According to ωB97M-V/SMD//B3LYP-D4, In–P bond scission in In(OH)2(H2O)-PH2, a molecular model of InP, via acidic hydrolysis with H3O⁺ in water (2 further explicit waters, etchant at 1 mol/L, hydrolysis) (remark: this method missed its lab check; the change with temperature is unreliable; the metal has fewer neighbors than in many solids, so may react far more easily than its film; the metal may hold too few waters; ωB97M-V's barriers on metals are below measured ones) has a Gibbs energy barrier at 80 °C (largest rise from the reactants or any minimum reached first) of 92.1 kJ/mol, a log10 of the Eyring rate per bond in s⁻¹ (80 °C, 1 mol/L of etchant) of -0.8, a Gibbs energy barrier at 160 °C (largest rise from the reactants or any minimum reached first) of 93.7 kJ/mol and a log10 of the Eyring rate per bond in s⁻¹ (160 °C, 1 mol/L of etchant) of 1.7.
According to ωB97M-V/SMD//B3LYP-D4, the aqueous cleavage of the Si-O bond of SiF-O at a corner of the cube Si8O12, whose other corners bear H (a cluster model of SiO2) by HF (3 further explicit waters, etchant at 1 mol/L, associative path) (remark: this method missed its lab check; the change with temperature is unreliable) has a Gibbs energy barrier at 80 °C (largest rise from the reactants or any minimum reached first) of 75.2 kJ/mol and a log10 of the Eyring rate per bond in s⁻¹ (80 °C, 1 mol/L of etchant) of 1.7.
At the ωB97M-V/SMD//B3LYP-D4 level, the aqueous oxidation of the Si-H bond of Si(SiH3)3-H (a cluster model of silicon) by H2O2 (3 further explicit waters, etchant at 1 mol/L, one-step oxidation) (remark: this method missed its lab check; the change with temperature is unreliable) shows a Gibbs energy barrier at 80 °C (largest rise from the reactants or any minimum reached first) of 157.0 kJ/mol and a log10 of the Eyring rate per bond in s⁻¹ (80 °C, 1 mol/L of etchant) of -10.4.
At the ωB97M-V/SMD//B3LYP-D4 level, the wet chemical oxidation of the Si-Ge bond in SiGe (cluster model Si(OH)3-GeH3) by aqueous H2SO5 (3 further explicit waters, etchant at 1 mol/L, its parts already together, multistep oxidation) (remark: this method missed its lab check; the change with temperature is unreliable; ωB97M-V's barriers for Ge and SiGe are far above those from measured etch rates) shows a Gibbs energy barrier at 80 °C (largest rise from the reactants or any minimum reached first) of 95.2 kJ/mol, a log10 of the Eyring rate per bond in s⁻¹ (80 °C, 1 mol/L of preassociated etchant) of -1.2, a Gibbs energy barrier at 130 °C (largest rise from the reactants or any minimum reached first) of 105.1 kJ/mol and a log10 of the Eyring rate per bond in s⁻¹ (130 °C, 1 mol/L of preassociated etchant) of -0.7.
According to ωB97M-V/SMD//B3LYP-D4, the aqueous cleavage of the Si-N bond of Si(NHSiH3)(OH)2-NHSiH3 (a cluster model of silicon nitride) by water (helped by H3PO4) (3 further explicit waters, etchant at 1 mol/L, associative path) (remark: this method missed its lab check; the change with temperature is unreliable; another of the molecules may react from a side branch more easily; ωB97M-V's Si-N barriers are far below those from measured etch rates) has a Gibbs energy barrier at 80 °C (largest rise from the reactants or any minimum reached first) of 63.1 kJ/mol and a Gibbs energy barrier at 160 °C (largest rise from the reactants or any minimum reached first) of 81.1 kJ/mol.
According to ωB97M-V/SMD//B3LYP-D4, the aqueous cleavage of the Si-N bond of Si(CH2SiH3)(OH)2-NHSiH3 (a cluster model of SiCN) by HF with HCl (3 further explicit waters, etchant at 1 mol/L, its parts already together, associative path) (remark: this method missed its lab check; the change with temperature is unreliable; ωB97M-V's Si-N barriers are far below those from measured etch rates) has a Gibbs energy barrier at 80 °C (largest rise from the reactants or any minimum reached first) of 32.6 kJ/mol and a log10 of the Eyring rate per bond in s⁻¹ (80 °C, 1 mol/L of preassociated etchant) of 8.0.
According to ωB97M-V/SMD//B3LYP-D4, acid hydrolysis of the Si–N bond in the silicon nitride cluster model SiF3-NHSiH3 by H3O⁺ in aqueous solution (4 further explicit waters, etchant at 1 mol/L, associative path) (remark: this method missed its lab check; the change with temperature is unreliable; probably too high, as the hydronium must stay beside the bond; ωB97M-V's Si-N barriers are far below those from measured etch rates) has a Gibbs energy barrier at 80 °C (largest rise from the reactants or any minimum reached first) of 49.1 kJ/mol, a log10 of the Eyring rate per bond in s⁻¹ (80 °C, 1 mol/L of etchant) of 5.6, a Gibbs energy barrier at 160 °C (largest rise from the reactants or any minimum reached first) of 65.9 kJ/mol and a log10 of the Eyring rate per bond in s⁻¹ (160 °C, 1 mol/L of etchant) of 5.0.
At the ωB97M-V/SMD//B3LYP-D4 level, the aqueous cleavage of the In-O bond of In(OH)2(H2O)-OSn(OH)3 (a cluster model of an oxide of In, Ga, Zn or Sn, such as IGZO or ITO) by F⁻ (3 further explicit waters, etchant at 1 mol/L, a path on which the metal first binds the new group) (remark: this method missed its lab check; the change with temperature is unreliable; the metal has fewer neighbors than in many solids, so may react far more easily than its film; the metal may hold too few waters; ωB97M-V's barriers on metals are below measured ones; forms with a further bridge, which can be much lower, were left out) shows a Gibbs energy barrier at 80 °C (largest rise from the reactants or any minimum reached first) of 43.2 kJ/mol and a log10 of the Eyring rate per bond in s⁻¹ (80 °C, 1 mol/L of etchant) of 6.5.
According to ωB97M-V/SMD//B3LYP-D4, the aqueous cleavage of the Zr-O bond of Zr(OH)3-OZr(OH)3 (a cluster model of ZrO2) by HF (2 further explicit waters, etchant at 1 mol/L, a path on which the metal first binds the new group) (remark: this method missed its lab check; the change with temperature is unreliable; the metal has fewer neighbors than in many solids, so may react far more easily than its film; the metal may hold too few waters; ωB97M-V's barriers on metals are below measured ones; forms with a further bridge, which can be much lower, were left out) has a Gibbs energy barrier at 80 °C (largest rise from the reactants or any minimum reached first) of 57.4 kJ/mol and a log10 of the Eyring rate per bond in s⁻¹ (80 °C, 1 mol/L of etchant) of 4.4.
According to ωB97M-V/SMD//B3LYP-D4, the reaction of the HF2⁻ anion with Si(SiH3)2(OH)–GeH3 (model compound for SiGe) that cleaves the Si–Ge linkage in water (3 further explicit waters, etchant at 1 mol/L, associative path) (remark: this method missed its lab check; the change with temperature is unreliable; ωB97M-V's barriers for Ge and SiGe are far above those from measured etch rates) has a Gibbs energy barrier at 80 °C (largest rise from the reactants or any minimum reached first) of 60.2 kJ/mol and a log10 of the Eyring rate per bond in s⁻¹ (80 °C, 1 mol/L of etchant) of 4.0.
According to ωB97M-V/SMD//B3LYP-D4, the aqueous cleavage of the Ga-O bond of [Ga(OH)3-OSi(OH)3]⁻ (a cluster model of a silicate of Ga) by H3PO4 (3 further explicit waters, etchant at 1 mol/L, a path on which the metal first binds the new group) (remark: this method missed its lab check; the change with temperature is unreliable; the metal has fewer neighbors than in many solids, so may react far more easily than its film; the metal may hold too few waters; ωB97M-V's barriers on metals are below measured ones; forms with a further bridge, which can be much lower, were left out) has a Gibbs energy barrier at 80 °C (largest rise from the reactants or any minimum reached first) of 37.2 kJ/mol, a log10 of the Eyring rate per bond in s⁻¹ (80 °C, 1 mol/L of etchant) of 7.4, a Gibbs energy barrier at 160 °C (largest rise from the reactants or any minimum reached first) of 38.4 kJ/mol and a log10 of the Eyring rate per bond in s⁻¹ (160 °C, 1 mol/L of etchant) of 8.3.
According to ωB97M-V/SMD//B3LYP-D4, the aqueous SiH(OH)2-H + HF reaction (Si-H cleavage) (3 further explicit waters, etchant at 1 mol/L, associative path) (remark: this method missed its lab check; the change with temperature is unreliable) has a Gibbs energy barrier at 80 °C (largest rise from the reactants or any minimum reached first) of 76.6 kJ/mol and a log10 of the Eyring rate per bond in s⁻¹ (80 °C, 1 mol/L of etchant) of 1.5.
According to ωB97M-V/SMD//B3LYP-D4, F⁻ attack on SiH(SiH3)F–H (molecular model of silicon) in water with rupture of the Si–H bond (3 further explicit waters, etchant at 1 mol/L, associative path) (remark: this method missed its lab check; the change with temperature is unreliable) has a Gibbs energy barrier at 80 °C (largest rise from the reactants or any minimum reached first) of 100.9 kJ/mol and a log10 of the Eyring rate per bond in s⁻¹ (80 °C, 1 mol/L of etchant) of -2.1.
According to ωB97M-V/SMD//B3LYP-D4, the reaction in water of the OH⁻ anion with the silicon nitride model compound SiF3-N(SiH3)2 to break the Si–N bond (4 further explicit waters, etchant at 1 mol/L, associative path) (remark: this method missed its lab check; the change with temperature is unreliable; ωB97M-V's Si-N barriers are far below those from measured etch rates) has a Gibbs energy barrier at 80 °C (largest rise from the reactants or any minimum reached first) of 82.1 kJ/mol and a log10 of the Eyring rate per bond in s⁻¹ (80 °C, 1 mol/L of etchant) of 0.7.
According to ωB97M-V/SMD//B3LYP-D4, scission of the hafnium–oxygen bond of Hf(OH)3-OZr(OH)3, a cluster model of doped or mixed HfO2, by HCl in water (3 further explicit waters, etchant at 1 mol/L, its parts already together, a path on which the metal first binds the new group) (remark: this method missed its lab check; the change with temperature is unreliable; the metal has fewer neighbors than in many solids, so may react far more easily than its film; the metal may hold too few waters; ωB97M-V's barriers on metals are below measured ones; forms with a further bridge, which can be much lower, were left out) has a Gibbs energy barrier at 80 °C (largest rise from the reactants or any minimum reached first) of 59.0 kJ/mol and a log10 of the Eyring rate per bond in s⁻¹ (80 °C, 1 mol/L of preassociated etchant) of 4.1.
At the ωB97M-V/SMD//B3LYP-D4 level, the aqueous cleavage of the Si-O bond of Si(OH)3-OCH3 (a cluster model of deposited SiO2) by water (helped by H3PO4) (3 further explicit waters, etchant at 1 mol/L, associative path) (remark: this method missed its lab check; the change with temperature is unreliable) shows a Gibbs energy barrier at 80 °C (largest rise from the reactants or any minimum reached first) of 81.8 kJ/mol, a log10 of the Eyring rate per bond in s⁻¹ (80 °C, 1 mol/L of etchant) of 0.8, a Gibbs energy barrier at 160 °C (largest rise from the reactants or any minimum reached first) of 99.8 kJ/mol and a log10 of the Eyring rate per bond in s⁻¹ (160 °C, 1 mol/L of etchant) of 0.9.